Calculated properties

* Ta$_4$Mo$_5$ (Fmmm): SCAN+rVV10 calculated electronic band gap 0.0 eV